r²SCAN run on Ba6RuOsN6O in R3 (remark: doubtful: the cells may be in different spin or electronic states, so their differences needn't come from the stated change) finished: magnetic moment per atom = 0.27 μB per atom
HISS run on Fe2Ge in I4/mmm finished: magnetic moment per atom = 1.93 μB per atom
GGA-PBEsol run on BaMnCoP2, (100) film, about 8 Å thick, with Ti for the outermost Mn finished: magnetic moment per atom = 0.30 μB per atom
r²SCAN run on MnCo2Al, (110) slab, about 10 Å thick finished: magnetic moment per atom = 1.29 μB per atom
MS-PBEl run on Fe3Sn, (10-10) film, about 9 Å thick, with Pb for the outermost Sn finished: magnetic moment per atom = 1.83 μB per atom
r²SCAN run on monoclinic TiCl3 in C2/c, monoclinic, two-dimensional (2D) nanosheet, 1 layer finished: magnetic moment per atom = 0.25 μB per atom
LDA run on VSe2 in R3m, sheet, 1 layer finished: magnetic moment per atom = 0.29 μB per atom
r²SCAN run on trigonal RhCo(11-20) surface in P-3m1, trigonal, 7.8 Å film finished: magnetic moment per atom = 1.27 μB per atom
SOGGA run on tetragonal Heusler FeRh2Sn(100) surface, 4.1 Å film finished: magnetic moment per atom = 1.01 μB per atom
r²SCAN+rVV10 run on tetragonal Co2Cu5(101) surface in I4/mmm, tetragonal, 10.0 Å film finished: magnetic moment per atom = 0.54 μB per atom
HSE run on hexagonal VAl5 in P6_322, hexagonal finished: magnetic moment per atom = 0.17 μB per atom
GGA-PBEsol run on tetragonal Ba2CoN2(001) surface in I4/mmm, tetragonal, 19.0 Å film finished: magnetic moment per atom = 0.20 μB per atom
GGA-PBEsol run on tetragonal Fe4NiAl5(110) surface in P4/mmm, tetragonal, 8.1 Å film finished: magnetic moment per atom = 0.51 μB per atom
GGA-PBEsol run on rhombohedral GdZnPO(11-20) surface in R-3m, rhombohedral, 5.8 Å film finished: magnetic moment per atom = 1.75 μB per atom
LDA+U+SOC run on hexagonal FrMnBr3 in P6_3/mmc, hexagonal (remark: not the ground state) finished: magnetic moment per atom = 1.00 μB per atom
BEEF-vdW run on FePd5, (010) slab, about 11 Å thick, with Pt for the outermost Pd finished: magnetic moment per atom = 0.84 μB per atom
r²SCAN run on monoclinic Ru2IrRhCo5Pt in Cm, monoclinic finished: magnetic moment per atom = 1.21 μB per atom
EV93 run on orthorhombic BaAg2VS4(010) surface in I222, orthorhombic, 3.5 Å film finished: magnetic moment per atom = 0.12 μB per atom
r²SCAN run on tetragonal Fe6Co2N(101) surface in I4/mmm, tetragonal, 12.3 Å film finished: magnetic moment per atom = 2.30 μB per atom
GGA-PBEsol run on cubic HfCoNiGa(110) surface in F-43m, cubic, 8.5 Å film finished: magnetic moment per atom = 0.00 μB per atom
GGA-PBEsol run on tetragonal Zr2Ti2CrN5(110) surface in I4/mmm, tetragonal, 6.6 Å film finished: magnetic moment per atom = 0.29 μB per atom
MS0 run on V4Ni2P3 in Amm2, (010) surface, 5.2 Å film (remark: doubtful) finished: magnetic moment per atom = 0.39 μB per atom
r²SCAN+rVV10 run on orthorhombic VOBr2 in Immm, orthorhombic finished: magnetic moment per atom = 0.25 μB per atom
r²SCAN run on MnGaB in Cmmm, (110) surface, 8.3 Å film finished: magnetic moment per atom = 0.69 μB per atom